Computed values

rhombohedral H1 I1 Te1 Th1 [R3m, No. 160], temp. 600 K / r2SCAN+rVV10 / a-axis κ<sub>ph</sub> within one 100 nm crystallite 3.0 W/mK / intragranular κ<sub>lat</sub> along the b axis (grain size 100 nm) 3.0 W/mK / single-grain lattice thermal conductivity κ<sub>l</sub> (c axis, 100 nm grain) 0.42 W/mK